Computed values

hexafluorobutadiene adsorbed on Ru(0001), with a quarter layer of O in hcp hollows (2×2), coverage 0.99 per nm², intact
functional: r2SCAN+rVV10
remark: at best metastable, as a reacted form is lower in r2SCAN+rVV10; a bond of the surface opens
shortest adsorbate–surface C–Ru distance: 2.10 angstrom
shortest adsorbate–surface C–O distance: 1.35 angstrom
maximum change in C–C bond length upon adsorption: 0.213 angstrom
maximum change in C–F bond length upon adsorption: 0.066 angstrom